With HSE06, we obtain for a neutral Fr-site vacancy (VFr) in LiFrPo (P4/nmm) (24-atom cell, from the pure elements) (remark: doubtful: it includes the strain energy of another functional's geometry) an E<sub>f</sub> of 2.53 eV.
Calculations on neutral antisite Au on the Ga sublattice (AuGa) in GaAu<sub>2</sub>Ba<sub>5</sub> (I4/mcm) (32-atom cell, from the pure elements) with PBEsol yield an E<sub>f</sub> of -0.69 eV.
With r2SCAN+D3(BJ), we obtain for neutral antisite Al on the As sublattice (AlAs) in AlIn<sub>4</sub>P<sub>3</sub>As<sub>2</sub> (Imm2) (30-atom cell, from the pure elements) (remark: doubtful: it includes the strain energy of another functional's geometry) an E<sub>f</sub> of 3.26 eV.
With SevenNet-0 (machine-learned potential), we obtain for a neutral Zr vacancy in Zr2Ti2CrN5 (I4/mmm) (50-atom cell, from the pure elements) an E<sub>f</sub> of 2.67 eV.
Calculations on neutral antisite Al on the Ru sublattice (AlRu) (8-fold site) in Al<sub>5</sub>FeRu<sub>4</sub> (P4/mmm) (40-atom cell, from the pure elements) with r2SCAN+rVV10 (remark: doubtful: it includes the strain energy of another functional's geometry) yield an E<sub>f</sub> of -0.32 eV.
Calculations on a neutral interstitial O atom (O<sub>i</sub>) in Al<sub>6</sub>CuTi<sub>7</sub> (P2/m) (28-atom cell, from the pure elements) with r2SCAN yield an E<sub>f</sub> of -3.70 eV.
Calculations on a neutral Se-site vacancy (VSe) (site 1 of 8) in HgCd<sub>7</sub>Se<sub>8</sub> (P3m1) (48-atom cell, from the pure elements) with PBEsol yield an E<sub>f</sub> of 2.74 eV.
Calculations on a neutral Pd-site vacancy (VPd) in GaPdY<sub>2</sub> (Fm-3m) (32-atom cell, from the pure elements) with HSE06 (remark: doubtful: it includes the strain energy of another functional's geometry) yield an E<sub>f</sub> of 2.12 eV.
Calculations on a neutral native W interstitial (W<sub>i</sub>) in W<sub>4</sub>SrO<sub>12</sub> (Im-3m) (34-atom cell, from the pure elements) with PBEsol (remark: doubtful: the cell's symmetry or starting geometry may have kept it from a lower structure) yield an E<sub>f</sub> of 5.42 eV.
Calculations on a neutral Os interstitial in YOs2Si2 (I4/mmm) (25-atom cell, from the pure elements) with WC (remark: doubtful: it includes the strain energy of another functional's geometry) yield an E<sub>f</sub> of 4.04 eV.
Calculations on a neutral Ag-site vacancy (VAg) (site 1 of 2) in GaAg<sub>3</sub>Y<sub>4</sub> (R-3m) (32-atom cell, from the pure elements) with rMS-RPBEl (remark: doubtful: it includes the strain energy of another functional's geometry) yield an E<sub>f</sub> of 1.49 eV.
Calculations on a neutral interstitial O atom (O<sub>i</sub>) in ZnY<sub>3</sub> (P4/mmm) (32-atom cell, Y-rich) with vdW-DF2 (remark: doubtful: it includes the strain energy of another functional's geometry) yield an E<sub>f</sub> of -6.30 eV.